DFT results

monoclinic HfO2 (P21/c), Cr on Hf's site, net spin 2 μB at charge +2 and 1 μB at charge +1 / r2SCAN + one-dimensional multiphonon theory with HSE06 coupling (remark: the same atoms are lower as another defect; the spin is unsure; one charge would lose its carrier to a band; the host also self-traps holes; from an extrapolated curve; such values missed their lab check badly, and real capture can be far faster) / direct multiphonon hole capture cross-section at 300 K, charge state +1 8.3e-24 cm²
monoclinic ZrO2 (P21/c, monoclinic), Va_Zr defect, net spin 1 μB at charge -1 and 0 μB at charge -2, in a metastable form at charge -1 / HSE (remark: one charge is never the lowest (negative U); the host also self-traps holes; from an extrapolated curve; such barriers missed their lab check, and real ones can be far lower) / hole capture barrier Eb (classical, CCD, initial charge state q = -2) 0.07 eV
Cu2BaAs2 (I4/mmm, tetragonal), r2SCAN structure / PBEsol + Boltzmann transport with a constant mean free path (remark: the same calculation in r2SCAN missed its lab check) / ordinary Hall coefficient for B ∥ a and ωcτ ≪ 1 at 295 K (RH < 0 for electrons) 0.791 ×10⁻¹⁰ m³/C / ordinary Hall resistivity per unit field ρH/B at 295 K for weak B along c (negative for electron-like conduction) 1.00 ×10⁻¹⁰ m³/C / directional mean of the ordinary Hall coefficient for ωcτ ≪ 1 at 295 K (RH < 0 for electrons) 0.862 ×10⁻¹⁰ m³/C
gaseous MnH, name: manganese monohydride / ωB97M-V//ωB97X-D3(BJ) (remark: a ground state's spin is unsure) / Mn 4s contribution to the orbital from which the electron is removed in vertical ionisation 46 % / H 1s contribution to the orbital from which the electron is removed in vertical ionisation 34 % / proportion of the orbital losing an electron on vertical ionization that is not described by the free atoms' occupied shells 19 % / √⟨r²⟩ of the orbital emptied upon vertical ionization 1.9 Å
amorphous InGaZnO4 (cooled at 3 K/ps), O atom (bonded to 2 In and 3 Zn; to 2 In and 2 Zn without the defect; 2.42 Å from the defect) at an O vacancy (charge +2; the missing O was bonded to 1 In, 1 Ga and 2 Zn; nearest metals Zn at 1.8 Å, Zn at 1.8 Å, Ga at 2.7 Å, In at 3.0 Å and Zn at 3.0 Å) / r²SCAN (remark: not checked against measurements; a learned potential made the glass; includes a lasting rearrangement of the glass; without the cell's charged background, about 0.2 eV higher per unit of positive charge; with the core hole its sign may differ) / initial-state ΔBE(O 1s) vs. the O mean in the defect-free film 0.40 eV / O 1s BE shift (initial state only, same atom, defective minus pristine) 0.52 eV
AlN(0001) with 0.75 ML NH2 and 0.25 ML NH3 on the surface Al atoms, after the reaction N-H* + MoF6 → N-MoF5* + HF, reaction MoF5* + H2 → MoHF4* + HF, 1.00 nm² cell / r2SCAN+rVV10 (remark: not checked against measurements; the adsorbed by-product has given its proton to another atom; the polar slab has an unscreened field; the precursor's own reaction is doubtful; the reference surface relaxed to a lower form) / energy change of reaction from isolated reactants to adsorbed products 0.77 eV / byproduct desorption energy, E_des 0.28 eV
NEt3 adsorbed on Co(0001), with a full layer of H in fcc hollows, coverage 1.19 per nm², intact / r2SCAN+rVV10 / shortest adsorbate-surface H(ads)···Co(surf) contact (non-bonded) 2.88 Å / largest Δr(C–H) upon adsorption -0.012 Å
Si(100)-(2×1), with one Cl on each dimer atom, etch step (*Si)2(*SiCl)SiCl + Br2(g) → (*Si)2SiBrCl + *SiBrCl (Br2 breaking the Si-Si dimer bond), 1.18 nm² cell / r2SCAN+rVV10 (remark: its k-points omit Γ, so the gap may be too wide) / E_HOMO − E_vac of the slab before reaction -6.21 eV / LUMO level of the slab before the etch step (E_vac = 0) -4.71 eV
a-SiO2 with 4.1 surface OH sites per nm², band of the rock of CH2 bonded to C and N (mixed with the rock of CH3 bonded to C; 2 modes per cell) at the reacting site after the step O-H* + O-Hf(NEtMe)3* → (O)2Hf(NEtMe)2* + HNEtMe (earlier: Hf(NEtMe)4 binds at O-H and loses NEtMe as HNEtMe), 1.5 nm² cell / r2SCAN+rVV10 (remark: such values missed their lab check in r2SCAN+rVV10; one small patch, and a learned potential made the glass; the product may have lower forms) / min. harmonic freq. in the band 798 cm⁻¹ / harmonic wavenumber of the highest mode in the band 804 cm⁻¹
C2H4 adsorbed on Ir(111) / r2SCAN+rVV10//rev-vdW-DF2 (remark: the same calculation in rev-vdW-DF2 missed its lab check on binding energies) / harmonic ΔG_ads at 200 °C, 10 Pa -0.35 eV / harmonic ΔG_ads at 300 °C, 10 Pa -0.10 eV / harmonic ΔG_ads at 400 °C, 10 Pa 0.15 eV
cyclo[CH2CH2CH2CHCH](a) → cyclo[CH2CH2CHCHCH](a) + H(a) step on a TaSi2(10-12) slab with Si termination / harmonic transition-state theory on rev-vdW-DF2 (remark: this method missed its lab check on barriers) / log₁₀ of the forward rate constant kf (s⁻¹) at 200 °C 7.3 / log₁₀ of the forward rate constant kf (s⁻¹) at 300 °C 8.3 / log₁₀ of the forward rate constant kf (s⁻¹) at 400 °C 9.0 / base-10 logarithm of the per-site reverse rate constant in s⁻¹ at 300 °C and unit coverages 7.4 / log10 of the reactive uptake coefficient per gas-surface collision at T = 300 °C -1.1
the gas-phase ion-pair formation e⁻ + InMe3(CO) → InMe2(CO)⁺ + CH3⁻ + e⁻ / PBE0-D3(BJ)//ωB97X-D3(BJ) (remark: not checked against measurements) / thermochemical threshold Eth(0 K) 8.28 eV
diamond-cubic Ge (Fd-3m, cubic), N_Ge-S_Ge complex, at the measured lattice, charge +1, atom: S with 3 Ge at 2.40 Å, part of the defect / HSE06 ΔSCF on r2SCAN geometries (remark: such values missed their lab check, which had only other elements; one k-point can split like atoms by about 0.3 eV) / S 2p core-level binding energy shift relative to substitutional S on the Ge site in charge state 0 0.47 eV
conversion of surface-bound RhCl3 and AlH2 into surface-bound AlH2Cl and RhCl2 on Rh(111) / harmonic transition-state theory on RPBE//rev-vdW-DF2 (remark: a bond is so stretched that an adsorbate may be little more than its pieces; only an estimate, as no saddle converged) / log10(kf/s⁻¹) at 200 °C, per site at unit coverages 10.4 / log10(kf/s⁻¹) at 300 °C, per site at unit coverages 10.7 / log10(kf/s⁻¹) at 400 °C, per site at unit coverages 10.9 / base-10 logarithm of the per-site reverse rate constant in s⁻¹ at 300 °C and unit coverages 0.2
polar o-HfO2 with 6.25% of the cations replaced by Pb and 3.12% of the O sites left vacant as compensation, stress-free, one quasi-random Hf30Pb2O62 cell, single domain, axis 1 the long one and 3 along the polarization as counted from fluorite / GGA-PBEsol (remark: not checked against measurements) / stiffness matrix element C44 85 GPa / stiffness matrix element C55 81 GPa / stiffness matrix element C66 108 GPa
MgO (Fm-3m), in shear on (111) along [1-10], other stresses relaxed / r²SCAN (remark: past the first instability in r2SCAN) / true shear stress at a shear strain of 17.5% 17.0 GPa / true shear stress at a shear strain of 21% 18.4 GPa / true shear stress at a shear strain of 24.5% 19.1 GPa / true shear stress at a shear strain of 26.2% 19.2 GPa / true shear stress at a shear strain of 28% 19.1 GPa / true shear stress at a shear strain of 31.5% 18.6 GPa